Calculated properties

RPBE gives the (001) facet of NdMnIrSi₂ (#129) (slab: large) an adsorption energy of O by RPBE of -1.161 eV.
RPBE gives the (221) facet of Ta₃Al₂C (#213) (slab: large) an adsorption energy of O by RPBE of -2.36 eV.
RPBE predicts that the (010) facet of LaNd₂Co (#62) has an adsorption energy of O by RPBE of -2.72 eV.
RPBE gives the (110) facet of ZrCu₂Zn (#225) an adsorption energy of O by RPBE of -2.408 eV, an adsorption energy of OOH by RPBE of 1.97 eV and an adsorption energy of O less that of OOH by RPBE of -4.38 eV.
RPBE gives the (10-10) surface of GdNi5 (P6/mmm) an adsorption energy of O by RPBE of -1.592 eV.
RPBE predicts that the (210) facet of LuIrSi (#62) (slab: large) has an adsorption energy of O by RPBE of -2.262 eV.
RPBE gives the (0001) facet of Sc₂N (#166) an adsorption energy of O by RPBE of -3.299 eV.
RPBE predicts that the (130) facet of Zr₃AlN (#63) has an adsorption energy of O by RPBE of -2.747 eV.
RPBE predicts that the (130) facet of BaYCuS₃ (#63) has an adsorption energy of O by RPBE of 1.55 eV, an adsorption energy of CO by RPBE of -0.43 eV and an adsorption energy of O less that of CO by RPBE of 1.98 eV.
RPBE gives the (001) facet of Co₁₃Ni₂ (#2) (slab: large) (remark: relaxed again to a b axis 9% longer than its try's) an adsorption energy of O by RPBE of 0.036 eV.
RPBE predicts that the (010) facet of ScHf₂Sb (#63) has an adsorption energy of O by RPBE of -1.53 eV.
RPBE gives the (0001) facet of Ca₃Pt₈Hg (#160) an adsorption energy of O by RPBE of 0.46 eV, an adsorption energy of OH by RPBE of -0.50 eV and an adsorption energy of O less that of OH by RPBE of 0.95 eV.
RPBE predicts that TiW3B4 (Pmm2) (remark: −1.27 eV on another face) has an adsorption energy of O by RPBE of -0.437 eV.
RPBE gives the (021) facet of C49 hafnium digermanide an adsorption energy of O by RPBE of -0.91 eV.
RPBE predicts that the (001) facet of TlCu₄Se₃ (#123) (remark: relaxed again to a volume 9% larger than its try's) has an adsorption energy of O by RPBE of 2.29 eV, an adsorption energy of H2O by RPBE of -0.13 eV and an adsorption energy of O less that of H2O by RPBE of 2.42 eV.
RPBE gives the (210) facet of FeB-type zirconium monogermanide an adsorption energy of O by RPBE of -0.758 eV.